Computed values

Formula; Space group; System; Functional; Remark; Surface energy [J m⁻²]
(110) PdRuAs surface; F-43m; 8.1 Å thick; LDA; doubtful: it includes the strain energy of another functional's geometry; 1.76
LaTa2Fe3; P4/mmm; (101) surface, 11.6 Å film; PBEsol; -; 2.47
Ruddlesden-Popper Sr2TiO4; I4/mmm; (100) surface, 3.9 Å film; rigid-ion Morse (force field); -; 1.02
(110) PdMoHf2 surface; Fm-3m; 6.9 Å thick; PET-MAD-S 1.6 (machine-learned potential); -; 2.48
(010) Al3La3Si surface; Imm2; 4.4 Å thick; HSE12+SOC; doubtful: it includes the strain energy of another functional's geometry; 1.15
(110) Ag5Au surface; P4/mmm; 6.1 Å thick; PBEsol; -; 1.16
BaCuAlSi2; I-4m2; (100) surface, 8.7 Å film; r²SCAN+rVV10; -; 0.99
(100) SnMgCs2Te4 surface; I-42m; 13.6 Å thick; PBEsol+D3(BJ); doubtful: it includes the strain energy of another functional's geometry; 0.38
(100) ordered ZnSe0.2Te0.8 surface; I-4m2; 4.2 Å thick; LDA; doubtful: it includes the strain energy of another functional's geometry; 0.44
(001) RhAsTe surface; P213; 15.4 Å thick; OFR2; doubtful: it includes the strain energy of another functional's geometry; 1.03
(11-20) Al2Cr3WC2 surface; P3m1; 5.7 Å thick; PET-OMat-S (machine-learned potential); -; 2.54
(010) AlBa2SiP surface; P21/m; 17.3 Å thick; HSE06; -; 0.73
(10-10) Pd6Y2Sb3 surface; P-62m; 13.1 Å thick; TM; doubtful: it includes the strain energy of another functional's geometry; 0.96
(11-20) InBP2 surface; P3m1; 9.0 Å thick; r²SCAN+SOC; doubtful: it includes the strain energy of another functional's geometry; -0.12
(110) Mo3Nb2Ta surface; P4/mmm; 4.5 Å thick; r2SCAN; -; 2.82
(110) ZnRhSr surface; Pnma; 7.7 Å thick; HSE06; doubtful: it includes the strain energy of another functional's geometry; 0.88
(010) SnPbS2 surface; C2/m; 8.2 Å thick; PET-OMAD-S (machine-learned potential); -; 0.24
(110) InZn2Hf3 surface; P4/mmm; 8.5 Å thick; HSE06; doubtful: it includes the strain energy of another functional's geometry; 1.63
(010) AuLaSrSTe2 surface; Cmcm; 21.6 Å thick; PBEsol; -; 0.62
RuNiCuAl2; I4mm; (100) surface, 4.4 Å film; PBEsol; -; 2.61
(100) CoLaN3 surface; P-1; 4.0 Å thick; HSE06; -; 0.53
(001) Al3Cr2 surface; P4132; 12.9 Å thick; r²SCAN+rVV10; doubtful: the cells may be in different spin or electronic states, so their differences needn't come from the stated change; 1.38
(110) PtIrLa3 surface; C2/m; 8.2 Å thick; HSE06; doubtful: it includes the strain energy of another functional's geometry; 0.96
(110) MoW2ZrN2 surface; P4mm; 8.5 Å thick; r2SCAN; -; 1.94
(11-20) Ga2InB2P5 surface; R3m; 3.6 Å thick; PBEsol; -; 0.43
(0001) Pd3Pt3Mo surface; P63/m; 6.7 Å thick; vdW-DF-cx; doubtful: it includes the strain energy of another functional's geometry; 2.19
(010) Ga6Ag5Mg surface; C2/m; 13.2 Å thick; HSE06; doubtful: it includes the strain energy of another functional's geometry; 0.71
(100) In2Ba3Ge2 surface; Immm; 11.2 Å thick; HSE06; doubtful: it includes the strain energy of another functional's geometry; 0.74
(100) Cu2Au3Pd3 surface; Immm; 9.8 Å thick; EAM (force field); -; 1.40
(110) Cu2SiO3 surface; Cmc21; 4.7 Å thick; GAM; doubtful: it includes the strain energy of another functional's geometry; 0.40
(10-10) WNiP2 surface; P63/mmc; 5.7 Å thick; LDA; doubtful: it includes the strain energy of another functional's geometry; 2.23
(110) ZnCu2Au surface; Pmmm; 17.4 Å thick; PET-OMat-S (machine-learned potential); -; 0.99